Task: estimate the HSE06-D3(BJ)//r2SCAN+rVV10 result for the reaction Al* + 3 F* + 3 HBr(g) → Al vacancy + AlBr3(g) + 3 HF(g) at a top Al atom (originally bonded to 5 F) on α-AlF<sub>3</sub>(11-20) (surface unit cell of 1.39 nm²) (remark: r2SCAN+rVV10 missed its lab check on which materials etch).
Answer: overall reaction energy per removed atom 4.30 eV